Computed values

| crystal | symmetry | theory | remark | highest-frequency Γ mode without LO–TO splitting [cm-1] |
|---|---|---|---|---|
| Rb₂PtGe₂ | #164 | PET-OMat-S (machine-learned potential) | without LO-TO splitting | 369 |